formula; symmetry; theory; calculated bandgap [eV]
orthorhombic TlCuThSe₃; No. 63; r2SCAN+rVV10; 1.87